Computed values

compound; system; theory; remark; intensity-weighted harmonic frequency ΣI_iω_i/ΣI_i [cm-1]; harmonic frequency of the deuterated isotopologue (D replacing H) [cm-1]
SiO₂(101) (α-cristobalite, 4.9 single silanols/nm²); "band of the Si-O stretch of OH bonded to Si (mixed with the bend of OH bonded to Si; motion of the slab's own bonds; 5 modes per cell) at the reacting site before the step O-H* + BCl3 → O-BCl2* + HCl, 1.6 nm² surface cell"; r2SCAN+rVV10; such values missed their lab check in r2SCAN+rVV10; 915; 873